Relaxed structures from a DFT study of these cases:
- an O dangling bond (backed by two Hf) with added H near the interface of amorphous HfO2 on monolayer MoS2
- an O dangling bond (backed by two Hf) near the interface of amorphous HfO2 on monolayer MoS2

They can include metastable forms and reference structures, such as a clean host or a free molecule. Learned potentials proposed many of the starting structures, and made any amorphous part.

A periodic cell (H7Hf46Mo16O96S32, charge -1), relaxed in HSE06+D3(BJ):
197
Lattice="12.6898 0 0 0 10.9897 0 0 0 19.6023" pbc="T T T"
S 1.293 1.392 1.542
S 4.451 1.395 1.533
S 7.628 1.395 1.516
S 6.038 4.136 1.523
S 9.237 4.129 1.533
S 12.407 4.129 1.537
S 1.301 6.882 1.523
S 4.445 6.897 1.546
S 7.627 6.886 1.509
S 10.818 6.875 1.505
S 2.888 9.648 1.524
S 6.039 9.646 1.527
S 12.415 9.647 1.504
S 9.227 9.66 1.532
S 10.823 1.404 1.553
S 2.87 4.132 1.557
Mo 9.219 5.975 3.045
Mo 1.301 8.716 3.05
Mo 7.625 8.717 3.046
Mo 10.829 8.714 3.03
Mo 2.874 0.479 3.08
Mo 6.045 0.478 3.064
Mo 9.215 0.489 3.063
Mo 12.403 0.466 3.076
Mo 1.291 3.217 3.093
Mo 4.465 3.222 3.077
Mo 7.633 3.228 3.053
Mo 10.818 3.234 3.087
Mo 2.878 5.971 3.079
Mo 6.048 5.974 3.054
Mo 12.403 5.971 3.058
Mo 4.466 8.726 3.071
S 9.229 9.61 4.549
S 1.28 1.375 4.616
S 4.466 1.39 4.614
S 7.624 1.402 4.598
S 10.795 1.386 4.612
S 2.89 4.141 4.624
S 6.057 4.149 4.596
S 9.212 4.156 4.599
S 12.4 4.16 4.616
S 1.295 6.892 4.602
S 4.474 6.89 4.604
S 7.635 6.894 4.583
S 10.8 6.89 4.57
S 2.874 9.628 4.606
S 6.057 9.635 4.607
S 12.408 9.607 4.575
H 9.043 10.116 6.677
H 11.249 7.428 6.971
H 9.021 3.404 7.15
O 2.471 2.015 7.209
O 12.06 2.567 7.332
O 11.89 10.656 7.265
O 12.126 7.512 7.354
O 9.149 10.789 7.352
H 6.305 5.434 7.468
Hf 10.726 1.189 7.556
O 1.59 4.763 7.612
O 6.73 6.299 7.572
O 3.626 6.625 7.635
O 5.325 3.886 7.808
O 4.295 9.802 7.825
O 8.952 2.811 7.91
O 1.892 9.777 7.954
Hf 3.079 0.512 8.317
O 5.157 1.093 8.262
Hf 1.041 2.853 8.332
Hf 3.592 4.738 8.288
O 10.995 5.009 8.337
Hf 12.646 9.28 8.409
O 7.551 8.993 8.493
Hf 0.088 5.818 8.566
Hf 3.238 8.228 8.632
Hf 6.579 2.589 8.682
Hf 5.963 10.225 8.857
O 1.273 7.518 9.046
O 7.489 0.676 9.25
O 1.048 1.115 9.297
Hf 7.195 7.066 9.28
O 10.462 0.713 9.447
O 10.698 8.847 9.407
Hf 9.093 10.063 9.416
O 9.093 6.429 9.45
O 2.955 3.207 9.57
O 7.482 4.37 9.579
Hf 9.607 4.406 9.615
O 5.284 8.09 9.571
O 0.546 4.251 9.878
O 3.705 5.537 10.168
O 3.163 0.169 10.318
O 12.198 6.543 10.444
O 0.444 9.7 10.353
O 5.947 2.53 10.543
O 11.096 3.191 10.586
O 3.039 8.273 10.744
O 5.789 10.581 10.785
O 8.449 8.538 10.858
O 8.544 2.633 11.042
Hf 10.223 7.35 10.952
O 6.477 6.218 11.081
Hf 1.167 0.51 11.192
Hf 0.876 7.934 11.186
Hf 10.3 1.566 11.337
Hf 4.599 6.977 11.309
O 8.873 10.932 11.316
O 10.267 5.34 11.377
Hf 7.1 1.06 11.458
Hf 2.956 3.979 11.456
Hf 6.846 4.156 11.577
Hf 12.205 4.669 11.634
Hf 4.041 10.211 11.873
O 1.524 5.413 11.951
O 1.8 2.286 12.082
O 11.66 8.264 12.119
O 12.049 0.761 12.19
O 4.889 4.24 12.282
O 5.194 8.614 12.452
O 2.083 10.247 12.493
Hf 8.286 9.284 12.781
O 8.201 4.678 13.043
O 9.326 7.395 12.986
O 1.536 7.882 13.033
O 4.596 0.624 13.064
O 6.872 2.425 13.068
O 3.785 6.548 13.167
O 7.161 10.872 13.204
O 9.825 1.695 13.312
O 12.322 3.573 13.348
O 9.986 9.827 13.525
O 12.213 6.147 13.632
O 2.797 4.003 13.653
Hf 1.81 6.064 13.983
Hf 11.215 0.348 14.136
Hf 1.339 2.59 14.137
Hf 11.098 7.952 14.066
O 6.033 5.937 14.195
Hf 8.554 3.026 14.303
Hf 5.089 7.775 14.332
O 7.19 8.263 14.284
Hf 8.068 6.306 14.404
Hf 1.671 9.445 14.409
Hf 5.939 0.87 14.491
Hf 4.652 4.465 14.452
O 12.306 9.596 14.517
O 1.734 0.538 14.672
O 3.62 9.135 14.864
O 4.823 2.495 15.139
O 10.018 6.189 15.134
Hf 11.587 4.793 15.161
O 12.47 1.756 15.335
O 0.944 4.547 15.293
O 10.217 3.286 15.448
O 1.41 7.527 15.374
O 7.844 4.549 15.524
O 3.383 5.718 15.482
O 7.554 1.791 15.565
O 5.775 10.264 15.722
O 10.227 0.541 15.809
O 10.039 8.725 15.876
O 2.284 2.597 16.089
O 5.183 7.673 16.326
O 12.015 6.566 16.384
O 7.857 6.97 16.485
O 5.312 4.518 16.596
O 1.639 9.675 16.65
Hf 1.317 0.714 16.713
Hf 7.017 8.936 16.835
Hf 4 9.498 16.948
Hf 11.26 2.097 17.028
Hf 4.245 2.473 17.1
O 11.863 4.096 17.142
Hf 10.206 7.125 17.101
Hf 0.855 7.738 17.241
O 8.145 10.555 17.204
O 3.36 0.537 17.306
Hf 1.259 3.996 17.267
Hf 7.212 5.101 17.329
Hf 10.291 10.197 17.342
O 12.097 0.14 17.427
Hf 3.831 6.019 17.413
Hf 7.756 1.569 17.545
O 1.637 5.927 17.84
O 3.053 7.916 17.828
O 5.817 1.658 17.924
O 0.579 2.229 17.995
O 3.268 4.011 18.045
O 11.641 8.443 17.962
O 7.853 3.469 18.145
O 9.78 1.327 18.189
O 9.199 5.676 18.228
O 5.65 9.272 18.165
O 8.99 8.517 18.262
O 5.684 6.141 18.529
H 9.554 4.861 18.587
H 5.805 7.054 18.823
H 8.933 8.385 19.208

A periodic cell (H7Hf46Mo16O96S32, charge +1), relaxed in HSE06+D3(BJ):
197
Lattice="12.6898 0 0 0 10.9897 0 0 0 19.6023" pbc="T T T"
S 1.292 1.433 1.531
S 4.445 1.44 1.514
S 7.634 1.437 1.494
S 10.829 1.445 1.545
S 2.869 4.169 1.55
S 6.04 4.168 1.511
S 9.245 4.163 1.523
S 12.408 4.166 1.529
S 1.299 6.919 1.511
S 4.44 6.93 1.527
S 7.632 6.915 1.486
S 10.823 6.91 1.49
S 2.882 9.688 1.505
S 6.034 9.68 1.484
S 9.241 9.707 1.501
S 12.418 9.688 1.49
Mo 6.045 0.517 3.031
Mo 9.217 0.527 3.044
Mo 7.635 3.265 3.038
Mo 6.048 6.01 3.034
Mo 9.221 6.013 3.028
Mo 12.405 6.008 3.047
Mo 1.302 8.754 3.035
Mo 4.465 8.764 3.043
Mo 7.629 8.756 3.006
Mo 10.829 8.753 3.01
Mo 2.875 0.517 3.063
Mo 12.405 0.504 3.065
Mo 1.292 3.255 3.085
Mo 4.467 3.259 3.064
Mo 10.821 3.272 3.08
Mo 2.878 6.009 3.065
S 9.223 9.646 4.521
S 1.285 1.411 4.604
S 4.473 1.423 4.593
S 7.62 1.435 4.575
S 10.793 1.419 4.604
S 2.894 4.179 4.613
S 6.06 4.189 4.58
S 9.211 4.195 4.587
S 12.402 4.199 4.609
S 1.298 6.931 4.59
S 4.477 6.932 4.584
S 7.635 6.94 4.556
S 10.8 6.932 4.555
S 12.407 9.642 4.559
S 2.88 9.665 4.587
S 6.062 9.672 4.568
H 9.033 10.129 6.648
H 11.359 7.418 6.892
H 9.03 3.391 7.135
O 2.483 1.996 7.226
O 12.078 2.567 7.343
O 11.919 10.656 7.278
O 9.171 10.779 7.342
H 6.313 5.426 7.433
O 12.196 7.499 7.357
Hf 10.746 1.187 7.535
O 1.609 4.745 7.621
O 6.728 6.29 7.569
O 3.653 6.612 7.63
O 5.337 3.868 7.792
O 4.316 9.771 7.848
O 8.972 2.81 7.907
O 1.921 9.749 7.979
Hf 3.091 0.487 8.314
O 5.168 1.074 8.262
Hf 1.057 2.837 8.337
Hf 3.608 4.726 8.268
O 11.04 4.99 8.361
Hf 12.674 9.276 8.404
O 7.557 8.986 8.472
Hf 0.125 5.81 8.568
Hf 6.582 2.577 8.66
Hf 3.277 8.192 8.657
Hf 5.982 10.22 8.853
O 1.32 7.492 9.088
O 7.502 0.668 9.256
O 1.055 1.106 9.316
Hf 7.204 7.066 9.259
O 10.465 0.715 9.438
O 9.099 6.394 9.424
O 10.716 8.828 9.391
Hf 9.118 10.052 9.379
O 2.991 3.205 9.58
O 7.492 4.337 9.571
Hf 9.625 4.377 9.595
O 5.298 8.052 9.613
O 0.606 4.244 9.918
O 3.698 5.556 10.158
O 3.165 0.168 10.327
O 12.211 6.533 10.448
O 0.457 9.686 10.366
O 5.949 2.518 10.539
O 11.123 3.174 10.594
O 3.084 8.265 10.807
O 8.465 8.525 10.812
O 5.793 10.563 10.79
Hf 10.224 7.322 10.895
O 8.562 2.615 11.063
O 6.523 6.205 11.091
Hf 1.167 0.506 11.203
Hf 0.904 7.918 11.178
Hf 10.321 1.548 11.331
Hf 4.634 6.9 11.34
O 8.893 10.904 11.309
Hf 7.118 1.047 11.435
Hf 2.927 3.99 11.436
O 10.271 5.321 11.368
Hf 6.849 4.136 11.542
Hf 12.21 4.666 11.628
Hf 4.028 10.156 11.825
O 1.536 5.445 11.977
O 1.804 2.296 12.106
O 11.651 8.245 12.11
O 12.053 0.742 12.222
O 4.889 4.343 12.279
O 5.274 8.589 12.493
O 2.08 10.229 12.502
Hf 8.314 9.299 12.713
O 9.298 7.382 12.945
O 8.173 4.65 13.043
O 4.533 0.519 13.109
O 6.839 2.395 13.062
O 1.507 7.883 13.052
O 3.809 6.611 13.238
O 7.161 10.857 13.19
O 9.817 1.659 13.321
O 12.325 3.585 13.368
O 9.982 9.806 13.541
O 12.207 6.149 13.642
O 2.8 4.045 13.689
Hf 1.815 6.083 14.008
Hf 11.088 7.922 13.99
Hf 1.327 2.609 14.14
Hf 11.191 0.348 14.165
Hf 8.532 2.976 14.3
O 6.018 6.053 14.308
Hf 5.125 7.892 14.325
Hf 8.082 6.246 14.366
O 7.276 8.314 14.352
Hf 1.593 9.45 14.39
Hf 5.908 0.868 14.453
Hf 4.646 4.523 14.464
O 12.245 9.549 14.588
O 1.677 0.529 14.671
O 3.557 9.064 14.903
O 4.801 2.515 15.103
O 10.012 6.223 15.115
Hf 11.573 4.798 15.164
O 0.936 4.573 15.321
O 12.445 1.766 15.353
O 10.194 3.289 15.44
O 1.367 7.537 15.392
O 7.8 4.506 15.502
O 3.421 5.807 15.549
O 7.543 1.752 15.575
O 5.773 10.183 15.644
O 10.203 0.512 15.846
O 9.661 8.787 15.98
O 2.254 2.595 16.107
O 11.971 6.575 16.413
Hf 7.439 8.933 16.433
O 7.872 6.89 16.46
O 5.266 4.478 16.614
O 5.326 7.787 16.551
Hf 1.266 0.738 16.716
O 1.646 9.687 16.651
Hf 3.849 9.552 16.848
Hf 11.226 2.114 17.039
Hf 4.23 2.496 17.065
O 11.827 4.107 17.144
Hf 10.146 7.134 17.111
Hf 0.812 7.736 17.242
O 3.347 0.522 17.27
Hf 1.206 3.998 17.292
Hf 7.199 5.063 17.33
O 8.084 10.564 17.327
O 12.085 0.155 17.441
Hf 10.268 10.241 17.45
Hf 3.762 5.939 17.515
Hf 7.718 1.575 17.566
O 5.717 8.617 17.682
O 3.069 7.924 17.783
O 5.768 1.606 17.879
O 1.6 5.936 17.878
O 11.577 8.514 17.874
O 0.535 2.238 18.003
O 3.213 3.991 18.065
O 9.764 1.316 18.205
O 7.82 3.454 18.174
O 9.187 5.653 18.2
O 8.944 8.478 18.295
O 5.655 6.02 18.538
H 9.564 4.899 18.657
H 5.844 6.878 18.93
H 8.663 8.29 19.191
